Calculated properties

Mg(H2PO4)2·4H2O (P-1), holes by r2SCAN+SOC (remark: The holes are so heavy that they may hop rather than move in bands, which the calculation assumes) -> Seebeck coefficient at 600 K (doping 1e+18 per cm³) 776 μV/K, Seebeck coefficient at 600 K (doping 1e+19 per cm³) 578 μV/K, Seebeck coefficient at 600 K (doping 1e+20 per cm³) 379 μV/K, Seebeck coefficient at 600 K (doping 1e+21 per cm³) 178 μV/K
ErNi₄Cd (F4̄3m, #216) by r²SCAN -> resistivity at 300 K 12.0 μΩ cm
Ag₂ZnSiTe₄ (I4̄, #82) by r2SCAN+SOC (remark: The undoped crystal's own electrons and holes change the coefficient by 10 μV/K or more up to 10¹⁸ per cm³ at 900 K, and the second set's often at heavier doping and lower temperature too. Those values hang on the gap, and on giving electrons and holes the same relaxation time. r2SCAN usually makes a gap too narrow. HSE06 gives these bands a gap of 1.38 eV) -> undoped conductivity over relaxation time (a, 600 K) 0.00027 ×10¹⁸ per Ω m s, undoped conductivity over relaxation time (a, 900 K) 0.013 ×10¹⁸ per Ω m s, undoped conductivity over relaxation time (c, 600 K) 0.00026 ×10¹⁸ per Ω m s, undoped conductivity over relaxation time (c, 900 K) 0.011 ×10¹⁸ per Ω m s
GeOSe (P2₁/c, #14), p-type conduction by r2SCAN+SOC -> Seebeck coefficient at 600 K (doping 1e+18 per cm³) 733 μV/K, Seebeck coefficient at 600 K (doping 1e+19 per cm³) 534 μV/K, Seebeck coefficient at 600 K (doping 1e+20 per cm³) 337 μV/K, Seebeck coefficient at 600 K (doping 1e+21 per cm³) 148 μV/K